First-principles data

ordered In₀.₄Al₀.₆Sb [I4̄m2, tetragonal], neutral vacant indium site (VIn), 30-atom supercell, elemental reference states
functional: BEEF-vdW
remark: doubtful: it includes the strain energy of another functional's geometry
defect formation enthalpy ΔHf: 1.93 eV

Ti5Ru4Cu [P4/m], neutral Ru vacancy, 30-atom cell, from the pure elements
functional: r2SCAN meta-GGA
defect formation enthalpy ΔHf: 2.79 eV

Ag₂Pd₉Mo [P4/mmm, tetragonal], neutral vacant palladium site (VPd) (site 1 of 4), 24-atom supercell, elemental reference states
functional: optB88-vdW
remark: doubtful: it includes the strain energy of another functional's geometry
defect formation enthalpy ΔHf: 1.44 eV

Ni₃PtO₆ [R3, rhombohedral], neutral copper at an interstitial site (Cuᵢ), 40-atom supercell, elemental reference states
functional: DFT (PBEsol)
remark: doubtful: the cell isn't fully relaxed
defect formation enthalpy ΔHf: 2.51 eV

Sn₁₂AuPd₆ [R3̄, rhombohedral], neutral vacant tin site (VSn) (4-fold site), 38-atom supercell, elemental reference states
functional: PET-OMAD-S (machine-learned potential)
defect formation enthalpy ΔHf: 1.71 eV

Ga₄Zn₇Ag [P3̄m1, trigonal], neutral vacant gallium site (VGa) (site 2 of 2), 48-atom supercell, elemental reference states
functional: OFR2
remark: doubtful: it includes the strain energy of another functional's geometry
defect formation enthalpy ΔHf: 0.23 eV

RhMg₂Ca [Pnma, orthorhombic], neutral magnesium antisite on the calcium site (MgCa), 32-atom supercell, elemental reference states
functional: SCAN+rVV10
remark: doubtful: it includes the strain energy of another functional's geometry
defect formation enthalpy ΔHf: 0.44 eV

Cu₃Pt₉B₅ [P6̄2m, hexagonal], neutral vacant copper site (VCu), 34-atom supercell, elemental reference states
functional: HSE06 hybrid DFT
remark: doubtful: it includes the strain energy of another functional's geometry
defect formation enthalpy ΔHf: 0.64 eV

PtCo₂ [I4/mmm, tetragonal], neutral vacant cobalt site (VCo), 27-atom host supercell, Pt-rich regime
functional: SevenNet-0 (machine-learned potential)
defect formation enthalpy ΔHf: 0.69 eV

Al₄In₄As₃Sb₅ [Cm, monoclinic], neutral vacant aluminum site (VAl) (next to 2 As and 2 Sb), 32-atom supercell, elemental reference states
functional: HSE06 hybrid DFT
remark: doubtful: it includes the strain energy of another functional's geometry
defect formation enthalpy ΔHf: 3.60 eV

ordered In₀.₆Al₀.₄P [Cm, monoclinic], neutral aluminum antisite on the indium site (AlIn) (site 2 of 3), 30-atom supercell, elemental reference states
functional: PET-OMat-S (machine-learned potential)
defect formation enthalpy ΔHf: -0.73 eV

Zn₆HgCdTe₈ [Cm, monoclinic], neutral interstitial cadmium (Cdᵢ), 32-atom supercell, elemental reference states
functional: r2SCAN+D3(BJ)-ATM
defect formation enthalpy ΔHf: 0.82 eV

NiCo₃Fe₄B₄ [Amm2, orthorhombic], neutral vacant iron site (VFe) (site 2 of 3), 36-atom supercell, elemental reference states
functional: DFT (PBEsol)
defect formation enthalpy ΔHf: 2.17 eV

Pt₆TiY [P4/mmm, tetragonal], neutral vacant titanium site (VTi), 32-atom supercell, elemental reference states
functional: MS-B86bl
remark: doubtful: it includes the strain energy of another functional's geometry
defect formation enthalpy ΔHf: 5.01 eV

In₈N₅As₃ [P3m1, trigonal], neutral vacant indium site (VIn) (site 4 of 8), 48-atom supercell, elemental reference states
functional: DFT (PBEsol)
defect formation enthalpy ΔHf: -0.87 eV

Al₃GaPAs₃ [P3m1, trigonal], neutral copper at an interstitial site (Cuᵢ), 32-atom supercell, elemental reference states
functional: HSE06 hybrid DFT
remark: doubtful: it includes the strain energy of another functional's geometry
defect formation enthalpy ΔHf: 1.96 eV

AlHf₃C₂ MAX phase, neutral vacant hafnium site (VHf) (3-fold site), 36-atom supercell, elemental reference states
functional: r2SCAN meta-GGA
defect formation enthalpy ΔHf: 5.58 eV

Ga₂Au₂HfLa [Amm2, orthorhombic], neutral hafnium antisite on the gallium site (HfGa), 24-atom supercell, elemental reference states
functional: PET-OMAD-S (machine-learned potential)
defect formation enthalpy ΔHf: 1.70 eV

In2Al4P5As [P3m1], neutral As-on-P antisite (site 4 of 5), 48-atom cell, from the pure elements
functional: r2SCAN+D3(BJ)
defect formation enthalpy ΔHf: 0.13 eV

IrV₂WO₈ [Imm2, orthorhombic], neutral vacant oxygen site (Va(O)) (site 2 of 4), 36-atom supercell, elemental reference states
functional: DFT (PBEsol)
remark: doubtful
defect formation enthalpy ΔHf: 4.40 eV

InGa4Al2As7 [R3m], neutral Al-on-Ga antisite (site 4 of 4), 42-atom cell, from the pure elements
functional: r2SCAN+D3(BJ)-ATM
remark: doubtful: it includes the strain energy of another functional's geometry
defect formation enthalpy ΔHf: -0.33 eV

B₈PAs₆Sb [Cm, monoclinic], neutral vacant arsenic site (VAs) (site 4 of 6), 32-atom supercell, elemental reference states
functional: HSE06 hybrid DFT
remark: doubtful: it includes the strain energy of another functional's geometry
defect formation enthalpy ΔHf: 6.33 eV

V3InC2 [P63/mmc], neutral In vacancy, 48-atom cell, from the pure elements
functional: DFT-LDA
remark: doubtful: it includes the strain energy of another functional's geometry
defect formation enthalpy ΔHf: 1.81 eV

NiSiO₃ [C2/c, monoclinic], neutral vacant nickel site (VNi) (4-fold site), 40-atom supercell, elemental reference states
functional: r2SCAN+rVV10
remark: doubtful: it includes the strain energy of another functional's geometry
defect formation enthalpy ΔHf: 3.87 eV